Computed values

LiPtAl2 [Fm-3m], (111) surface
functional: r2SCAN
work function: 3.34 eV

TaZr2C2(131) [C2/c]
functional: r2SCAN
work function: 3.69 eV

Au8Rh(411) [I4/mmm]
functional: r2SCAN
work function: 5.18 eV

NiMnAs(111) [Pnma]
functional: r2SCAN
work function: 4.49 eV

Pd2Ti3(105) [I4/mmm]
functional: r2SCAN
work function: 4.13 eV

In5Ag2Ba(101) [Immm]
functional: r2SCAN
work function: 3.39 eV

tetragonal Fe2B(112) [I4/mcm]
functional: r2SCAN
work function: 4.02 eV
experiment: Fe2B (I4/mcm): work function = 3.3 eV

Sc4Ru7Ge6 [Im-3m], (211) surface
functional: r2SCAN
work function: 4.10 eV

In2ZnY3(110) [P4/mmm]
functional: r2SCAN
work function: 3.67 eV

CuYSi(10-11) [P63/mmc]
functional: r2SCAN
work function: 3.46 eV

Al2Co3B2(061) [Cmmm]
functional: r2SCAN
work function: 4.81 eV

NbRh [P4/mmm], (101) surface
functional: r2SCAN
work function: 4.53 eV

Ag3BiTe4 [C2/m], (110) surface
functional: r2SCAN+rVV10
work function: 5.12 eV

MoTi3C4(01-18) [R-3m]
functional: r2SCAN
work function: 4.01 eV

V5TaC3(10-1) [C2/m]
functional: r2SCAN
work function: 3.52 eV

FeScGe(10-10) [P-62m]
functional: r2SCAN
work function: 3.14 eV

Ga2Co5Mn(112) [P4/mmm]
functional: r2SCAN
work function: 4.63 eV

RaPd3P2 [C2/m], (20-1) surface
functional: r2SCAN
work function: 3.02 eV

ZnCoSc2(110) [P4/mmm]
functional: r2SCAN
work function: 3.77 eV

Mo5Nb(100) [Cmmm]
functional: r2SCAN
work function: 4.49 eV

Ga2Mn(1-11) [P-1]
functional: r2SCAN
work function: 4.19 eV

In7Pt2Nd(100) [I4/mmm]
functional: r2SCAN+rVV10
work function: 4.34 eV

C14 Mn2Ti(0001)
functional: r2SCAN
work function: 3.36 eV

Os2ThGe2(103) [I4/mmm]
functional: r2SCAN
work function: 4.42 eV